DFT results

We ran optB88-vdW on PdPtGe2 [P21/c, monoclinic] (2/2 SL) and found that its DOS near E_F (about ±0.4 eV) is 0.308 states/eV per atom. We ran DFT (LDA) on AgPb [P4/mmm] (1 + 1 superlattice) and found that its formation energy per atom is 0.11 eV atom⁻¹.